an extra P atom in amorphous MoN, relaxed from the largest voids, mean over sites by DFT (r2SCAN) (remark: a learned potential made the glass) → q_Bader(P) at the energy minimum -0.06 e, V_Bader(P) at the energy minimum 15.0 Å3, magnetic moment of P at rest 0 Bohr magnetons, shortest P–X distance (X = any atom), relaxed geometry 2.02 Å
cubic Al in No. 225, P at a vacancy trap site, P coordinated by 12 Al by DFT (r2SCAN) → net Bader charge of phosphorus -1.78 e, Bader atomic volume of phosphorus 23.4 Å3
hexagonal NbSi2 in No. 180, P bound to the Si vacancy, P adjacent to 5 Nb and 7 Si by DFT (r2SCAN) → net Bader charge of phosphorus -1.00 e, Bader atomic volume of phosphorus 16.5 Å3
GaP, missing P atom next to substitutional N on the P site, charge +3, atom: P with 4 Ga at 2.34 to 2.41 Å, 3.8 Å from the defect by DFT (r2SCAN) → ground-state Bader charge of P -0.79 e, defect-induced change in the Bader charge on phosphorus 0.01 e
bare (110) face of InP, surface P atom (bonded to 3 In, and to O of the adsorbate; 0.2 Å below the adsorbate-free surface's top heavy atom; one of 2 alike) beside intact adsorbed RuO4, coverage 0.68 × 10¹⁴ cm⁻² by r2SCAN on r2SCAN+rVV10 geometries (remark: partly dissociated, with a bond stretched by over 18%; at best metastable, as a reacted form is lower) → Bader charge on P in the ground state 0.40 e, final-state partial charge on P from Bader analysis, including the charge of the core hole 0.20 e
P interstitial in a-WSi2, relaxed from the largest voids, site-averaged by DFT (r2SCAN) (remark: a learned potential made the glass) → q_Bader(P) at the energy minimum -1.18 e, V_Bader(P) at the energy minimum 17.8 Å3, magnetic moment of P at rest 0 Bohr magnetons, shortest P–X distance (X = any atom), relaxed geometry 2.29 Å
tetragonal WSi2 in No. 139, P interstitial migration, phosphorus kicking out lattice Si, highest saddle for diffusion in the [001] direction, P next to 2 Si and 2 W by DFT (r2SCAN) → net Bader charge of phosphorus -1.35 e, Bader atomic volume of phosphorus 14.8 Å3
TiN in Fm-3m, P migration by the interstitial mechanism, at rest P takes a site of N and pushes that atom out, at the highest saddle for diffusion in three dimensions, P next to 2 N and 2 Ti by DFT (r2SCAN) → net Bader charge of phosphorus 0.50 e, Bader atomic volume of phosphorus 10.0 Å3